Calculations on CrFe3S6 (space group R-3) with MACE-MPA-0 (machine-learned potential) yield a volume of 15.4 Å³/atom.